DFT results

hexagonal Sc-Zn compound ScZn2 [P-62m, No. 189] by r2SCAN => width of hyperbolic range 0.00 eV, mean interband ε2 from 800 to 2500 nm 34
orthorhombic Sr-Mg-Zn compound Sr2Mg5Zn5 [Pmmm, No. 47] by r2SCAN => width of hyperbolic range 0.00 eV, mean interband ε2 from 800 to 2500 nm 26
orthorhombic Nb-Ir compound Nb5Ir [Cmmm, No. 65] by r2SCAN => width of hyperbolic range 0.00 eV, mean interband ε2 from 800 to 2500 nm 55
monoclinic Pd-Ag-Zn compound PdAg2Zn4 [P2/m, No. 10] by r2SCAN => width of hyperbolic range 0.00 eV, mean interband ε2 from 800 to 2500 nm 44
tetragonal La-Ni-Zn compound LaNi2Zn9 [I41/amd, No. 141] by r2SCAN => width of hyperbolic range 0.00 eV, mean interband ε2 from 800 to 2500 nm 48
Mg6Zn2In [Immm] by r2SCAN => width of hyperbolic range 0.00 eV, mean interband ε2 from 800 to 2500 nm 72
tetragonal V-Fe-Pt compound V2FePt [P4/mmm, No. 123] by r2SCAN => width of hyperbolic range 0.00 eV, mean interband ε2 from 800 to 2500 nm 45
Rh5CuZn4 [P4/mmm] by r2SCAN => width of hyperbolic range 0.00 eV, mean interband ε2 from 800 to 2500 nm 25